DFT results

BaCaSi [Pnma] was studied in DFT (r2SCAN), where its lattice constant a equals 8.572 Å, its b equals 5.078 Å, its unit cell dimension c equals 9.116 Å, its theoretical density equals 3.440 g cm⁻³, its average distance from each atom to its closest neighbor equals 3.191 Å and its shortest interatomic distance equals 3.092 Å.
Within DFT (PBEsol), Pt2Se3Te [Pmc2_1, #26] is found to have a cell volume per atom of 21 Å³ per atom.
A cobalt atom occupying a chromium lattice site (site 1 of 2) in C2Cr3 [Cmcm, #63] (site fraction 1/18) was studied in DFT (r2SCAN), where its lattice constant a equals 2.804 Å, its b equals 9.152 Å, its unit cell dimension c equals 6.847 Å, its average bond length at the dopant site (4 nearest neighbors) equals 1.916 Å and its lattice volume change on a per-atom basis equals -0.332 %.
Within hybrid DFT (HSE06), the (010) surface of SrHOBr [C2/m] (8.5 Å film) is found to have a slab thickness between the outermost nuclei of 7.316 Å and a shortest interatomic distance of 0.955 Å.
Within rVV10, Hf2Te8TiZr [C2/m, #12] is found to have a formation enthalpy of -0.7 eV/atom.
Within DFT (PBEsol), the (010) surface of AgCaLaSe3 [P2_1/m, #11] (8.3 Å thick) (remark: doubtful: this method may have relaxed the cell to another structure than the given one) is found to have an ionization energy of 5.5 eV.
Within DFT (r2SCAN), the (11-20) surface of C2Ge3Sn [P3m1, #156] (3.6 Å thick) is found to have a surface energy per unit area of 0.8 J/m2.
Within r2SCAN+D3(BJ)-ATM, Hf2O11Sr4Ti2 [Pm, #6] (remark: doubtful: it includes the strain energy of another functional's geometry) is found to have a formation enthalpy of -3.4 eV/atom.
The (010) surface of MnPt2Zn8 [Immm] (3.5 Å film) was studied in DFT (PBEsol) (remark: not the ground state), where its net spin moment equals 0.4 μB/atom.
Within DFT (r2SCAN), Nb9NiPt17 [Imm2] is found to have a lattice constant a of 8.400 Å, a b of 11.88 Å and a unit cell dimension c of 8.488 Å.
The (110) surface of AgPdSc2 [Fm-3m, #225] (7.0 Å thick) was studied in DFT (PBEsol), where its electronic DOS in a window of about ±0.2 eV centered on the Fermi energy equals 0.910 states/eV per atom.
Within DFT (r2SCAN), CaCu2GeSe4 [I-42m, #121] is found to have a cell volume per atom of 24 Å³ per atom.
Within BEEF-vdW, LiMnS4Zr [Imma, #74] (remark: doubtful: it includes the strain energy of another functional's geometry) is found to have a formation enthalpy of -1.2 eV/atom.
Within SevenNet-0 (machine-learned potential), a neutral Cu vacancy in AgCu2Al4 [R-3m] (28-atom cell, from the pure elements) is found to have an energy of formation of 0.6 eV.
Within DFT (PBEsol), the (11-20) surface of B4CaV [P6/mmm, #191] (4.5 Å thick) is found to have a work function φ of 3.7 eV.
HfO2 [Pmn2_1, #31] was studied in DFT (PBEsol), where its formation enthalpy equals -3.5 eV/atom. In the lab, HfO2 (phase not stated) shows a formation enthalpy of -1140 kJ/mol (293 K).